- K<sub>2</sub>FeCl<sub>6</sub> [I4/mmm]: PBE magnetization M 0.0 μB per atom
- Li<sub>4</sub>ZrO<sub>4</sub> [Cmcm]: r²SCAN Bader charge on O -1.50 e
- Pt5SbTe4 [R3m]: r²SCAN formation energy -0.4 eV/atom
- BeH<sub>2</sub> [I-42d]: derived from diffusion Monte Carlo on cohesion (with LDA's fixed nodes, against r2SCAN) cohesive-energy reduction from diffusion quantum Monte Carlo 0.12 eV/atom
- NaMn<sub>3</sub>O<sub>4</sub> [Pm-3m]: PBE+U formation energy -1.9 eV/atom
- stannite CuZn2InS4 [I-42m]: HSE06 formation energy -0.8 eV/atom
- MnFeP [P4/nmm]: r²SCAN crystal density 6.13 g/cm³, decomposition energy (negative if stable) 63 meV per atom, atomization energy per atom 4.23 eV/atom, Fermi-level density of states 0.27 per eV per atom
- claudetite II (As<sub>2</sub>O<sub>3</sub>) [P2<sub>1</sub>/c]: r2SCAN+D4 crystal density 4.05 g/cm³, decomposition energy (negative if stable) 5 meV per atom [experiment: density = 4020 kg/m³ (monoclinic (claudetite II))]
- U2CuGa3 [Pmm2]: r²SCAN (remark: the crystal is unstable) −ΔE<sub>rxn</sub> with H2O(s) 4.40 eV per molecule
- chalcopyrite AgGaSe<sub>2</sub> [I-42d]: r2SCAN+rVV10 crystal density 5.69 g/cm³, decomposition energy (negative if stable) -28 meV per atom, atomization energy per atom 3.42 eV/atom [experiment: density = 5.7 g/cm³ (chalcopyrite, 298 K), cohesive energy = 3.651 eV per atom (mass spectrometry)]
- TlCaF<sub>3</sub> [R3m]: HSE06 computed minimum direct band gap 5.80 eV, crystal density 5.49 g/cm³
- Ta2RuB2 [P4/mbm]: r²SCAN formation energy -0.7 eV/atom